Simulation summary

According to rev-vdW-DF2, CH$_4$ adsorbed on the CH$_3$-precovered Al-terminated Al$_3$Ta(110) surface (8.6 CH$_3$/nm²) (surface cell area 1.4 nm²) (remark: the layer has a lower arrangement that the search missed) has a C–H bond length in the adsorbate of 1.10 Å.